BaO (No. 194), (10-10) face, 3.9 Å film
functional: HSEsol
remark: doubtful: it includes the strain energy of another functional's geometry
E_surf: 0.42 J m-2